According to r²SCAN, orthorhombic Cr2NbN3 (chromium niobium nitride) (Immm) has a largest atom-resolved magnetic moment of 2.31 μ_B, a μ_0M of 0.94 T, a modulus of the electron spin polarization P(E_F) of 1 % and an energy by which FM order is favored over the best competing order of 60 meV per magnetic atom.
At the r2SCAN+U+rVV10 level, orthorhombic KLiMn2O4 (potassium lithium manganese oxide) (Immm) shows a largest atom-resolved magnetic moment of 3.26 μ_B, a μ_0M of 0.00 T and an energy by which FM order is favored over the best competing order of -76 meV per magnetic atom.